We ran DFT-HSE06 on a Sc-on-La substitution (Sc(La)) in FeLa2LiO6 (No. 148) (substitution level 1/8) (remark: not the ground state) and found that its calculated widest gap near the Fermi level is 2.363 eV, its calculated gap between filled and empty levels is 2.363 eV, its net spin moment of the cell is 12 μB and its largest spin moment on one atom is 2.805 μB. When the (11-20) Ge2STe surface (No. 160) (4.0 Å thick) is calculated with DFT-HSE06, the ionization energy is 5.21 eV. When H4K3NaS4 (No. 1) is calculated with evGW0@r²SCAN, the onset of strong absorption (10 per μm) is 7.075 eV, the reflectance at 589 nm is 4.218 %, the refractive index at 589 nm is 1.517, the extinction coefficient at 589 nm is 0.000, the refractive index at 193 nm is 1.777 and the extinction coefficient at 193 nm is 0.126. When the (010) AgPtY surface (No. 63) (4.8 Å thick) is calculated with rev-vdW-DF2, the density of states within about 0.2 eV of the Fermi level is 0.467 states/eV per atom. We ran DFT-HSE06 on the (100) surface of La4Ag3Sn (I4/mmm) (10.8 Å film) (remark: doubtful: it includes the strain energy of another functional's geometry) and found that its surface energy is 0.77 J/m2. When the (110) GaTi3Zn2 surface (No. 123) (4.0 Å thick) is calculated with DFT-r2SCAN, the density of states within about 0.2 eV of the Fermi level is 1.631 states/eV per atom. When Al4PtRh3 (No. 123) is calculated with DFT-r2SCAN, the density of states within about 0.4 eV of the Fermi level is 0.293 states/eV per atom. We ran DFT-PBEsol on Al2Ga3In3P8 (No. 6) and found that its calculated widest gap near the Fermi level is 0.990 eV and its calculated gap between filled and empty levels is 0.990 eV. When the (110) Ag2Ca3Zn surface (No. 123) (5.1 Å thick) is calculated with DFT-HSE06, the density of states within about 0.2 eV of the Fermi level is 0.640 states/eV per atom. We ran SCAN on the (001) AgS2Sb surface (No. 13) (16.2 Å thick) and found that its electron affinity is 4.06 eV. We ran DFT-r2SCAN on the neutral Cu interstitial (Cu(i)) in BaSrTe2 (No. 166) (28 atoms per supercell) and found that its largest shift of a host atom is 0.194 Å. When a neutral missing Ge atom (V(Ge)) in GaGe2MgSr (No. 119) (25 atoms per supercell) is calculated with DFT-r2SCAN, the mean outward shift of the defect site's first shell of neighbours is -0.106 Å and the largest shift of a host atom is 0.304 Å. We ran DFT (LDA) on the (11-20) CsS2Sc surface (No. 160) (9.6 Å thick) (remark: doubtful: it includes the strain energy of another functional's geometry) and found that its surface energy is 0.56 J/m2. We ran DFT-HSE06 on LaO4Sb (No. 88) and found that its calculated band gap is 4.59 eV. When Al5CdGa5O16 (No. 8) is calculated with BEEF-vdW (remark: doubtful: it includes the strain energy of another functional's geometry), the energy of formation is -2.33 eV/atom. When In3B2PAs4 (Imm2) is calculated with r²SCAN+D4 (remark: doubtful: it includes the strain energy of another functional's geometry), the energy of formation is 0.04 eV/atom.